Computed values

CdInPS (R3m), Na on Cd's site by r2SCAN+rVV10, against HSE06's band edges -> deepest defect energy level (above the VBM or below the CBM, whichever is closer) 0.36 eV, acceptor energy level E_A measured from the top of the valence band 0.36 eV, classical barrier for nonradiative carrier capture 0.28 eV, acceptor-related photoluminescence band maximum ħω_max 0.74 eV
SrPb₃S₄ (Pm-3m, #221) by HSE06 -> calculated minimum direct energy gap 0.94 eV, calculated band gap with SOC 0.43 eV, volumetric mass density 6.49 g/cm³, ΔE vs. competing phases -4 meV/atom
Sc5MgAl4 (P4/mmm) by r2SCAN -> formation enthalpy -0.39 eV/atom
Ru₂SiB₂(1 0 3) slab (I4/mmm, #139) by r2SCAN -> E_vac − E_F 4.62 eV
BiInO₄ (P2₁/c, #14), element: O, hole: whole by r2SCAN, with a whole hole -> first inflection point of the O K-edge with a full core hole 529.0 eV, energy of the first absorption maximum at the oxygen K edge in the full-core-hole (FCH) approximation 529.7 eV, O K-edge XANES first-peak cross section (full core hole) 0.571 Mb, O K-edge XANES main peak position with a full core hole 537.8 eV
InSn₆Te₈(10-14) slab (R-3, #148) by r2SCAN+rVV10 -> E_vac − E_F 4.98 eV
Hf₂CuGe₄(1 5 1) slab (Cmcm, #63) by r2SCAN -> surface energy per unit area 1.48 J/m2
Cs₃(SH)S (P2₁/c, #14), start: r²SCAN by G0W0@r2SCAN -> lowest direct r2SCAN+G0W0 bandgap 3.66 eV, offset of the smallest direct gap above the band gap in G0W0 starting from r2SCAN 0.00 eV
triclinic Mn₄Al₁₁ by r2SCAN -> volumetric mass density 4.03 g/cm³, ΔE vs. competing phases 8 meV/atom, cohesive energy (E_coh) 3.72 eV/atom, electronic density of states at the Fermi level N(E_F) 0.30 per eV per atom
PrBi2O4Cl (P4/mmm) by G0W0@r2SCAN (remark: 4f levels left out) -> calculated G₀W₀ quasiparticle band gap 2.59 eV
BaC₂O₂N₄·3H₂O (Pnma, #62) by HSE06 -> calculated energy band gap 5.96 eV
Cd4Te3Se (Pmm2) by HSE06 -> p-type Fermi surface complexity factor calculated with the HSE06 hybrid functional 1.0, smallest eigenvalue of the HSE06 hole effective mass tensor 0.28 m_0, maximum effective mass of holes over all directions with the HSE06 hybrid functional 1.00 m_0, minimum same-k energy spacing between the topmost valence band and the next near the valence band maximum in HSE06 0.03 eV, assured valence-band Fermi surface complexity factor N_v*K* from HSE06 1.0, assured valence-band density of states effective mass at the HSE06 level 0.48 m_0
Mg₃IrO₆(01-12) slab (R-3, #148) by r2SCAN -> surface energy per unit area 1.24 J/m2
B1 zinc monoxide, Mg at an interstitial site (Mgᵢ) by a hydrogen-like model (on r2SCAN's band mass) (remark: a hydrogen-like estimate) -> donor energy level below the bottom of the conduction band 0.01 eV, deepest defect energy level (above the VBM or below the CBM, whichever is closer) 0.02 eV
Ag₁₆Zn₈ZrSi₇O₃₂ (P1, #1) by r2SCANh -> magnetic moment per atom 0.00 Bohr magnetons per atom
Ta₁₁Al₄(0 1 0) slab (P2/m, #10) by r2SCAN -> surface energy per unit area 2.51 J/m2
M-type hexaferrite BaM by r2SCAN+U -> volumetric mass density 5.26 g/cm³, ΔE vs. competing phases 0 meV/atom [measured: density 5.3 g/cm³ (magnetoplumbite, powder)]
Ba7CaAs16S32 (P1) by HSEsol -> formation enthalpy -0.79 eV/atom
Hf3Fe2Si3 (Cmcm) by LDA -> volumetric mass density 10.47 g/cm³, ΔE vs. competing phases 24 meV/atom, electronic density of states at the Fermi level N(E_F) 0.76 per eV per atom
Zn₂GaO₂N (Cmc2₁, #36) by r2SCAN+rVV10 -> bulk modulus K 164 GPa
Nb₂AlB₆ (P6/mmm, #191) by r2SCAN -> volumetric mass density 5.68 g/cm³, ΔE vs. competing phases 43 meV/atom, cohesive energy (E_coh) 6.47 eV/atom, electronic density of states at the Fermi level N(E_F) 0.28 per eV per atom
CuCdAlTe₃ (Cm, #8) by HSE06+D3 -> magnetic moment per atom 0.00 Bohr magnetons per atom
CuAlTeS (Cc) by the study of doping limits (r2SCAN+rVV10, against HSE06's band edges) -> upper limit of the Fermi level under n-type doping, measured down from the CBM 1.41 eV, Fermi-level limit for hole doping, measured upward from the top of the valence band 0.00 eV
La7Ta8SbO8N16 (P1), (01-2) surface by r2SCAN -> surface energy per unit area 1.37 J/m2